transition-state theory on r2SCAN+rVV10 gives the reaction O-HfBr3* + H2S → O-HfBr2(SH)* + HBr (co-reactant's ligand exchange; following O-H* + HfBr4 → O-HfBr3* + HBr; the grafted Hf is bonded to one O and one OH of the surface) on alpha-cristobalite SiO₂ (101) surface, single silanol coverage 4.9 /nm² (1.63 nm² simulation cell) (remark: this method missed its lab check on barriers; the products lie above the transition state) a log10 of the surface reaction rate constant in s⁻¹, starting from the adsorbed state, at 300 °C of 4.1 and a log10 of the surface reaction rate constant in s⁻¹, starting from the adsorbed state, at 400 °C of 5.2.
transition-state theory on rev-vdW-DF2//r2SCAN+rVV10 predicts that the etch step (*Ge)2(*SiH)GeH + HF(g) + HF(g) → (*Ge)2(*SiH)GeF + HF(g) + H2(g) (HF replacing H, with a second HF as the proton's relay) on Si0.5Ge0.5(100)-(2×1), with one H on each dimer atom (1.22 nm² cell) (remark: r2SCAN+rVV10 missed its lab check on barriers; one random arrangement of the alloy) has a log10 of the surface reaction rate constant in s⁻¹ at 25 °C, from the adsorbed state of -1.4, a log10 of the surface reaction rate constant in s⁻¹ at 250 °C, from the adsorbed state of 4.1 and a log10 of the surface reaction rate constant in s⁻¹ at 600 °C, from the adsorbed state of 7.0.
transition-state theory on HSE06-D3(BJ)//r2SCAN+rVV10 predicts that the reaction SiH4(g) → SiH3* + H* (dissociative adsorption) at the two atoms of one dimer (bare Si and bare Si) on clean Si(001)-2×1 with −3.0% in-plane biaxial strain (2.22 nm² simulation cell) (remark: r2SCAN+rVV10 missed its lab check on barriers) has a log10 of the surface reaction rate constant in s⁻¹, starting from the adsorbed state, at 800 °C of 10.4 and a log10 of the surface reaction rate constant in s⁻¹, starting from the adsorbed state, at 1000 °C of 10.7.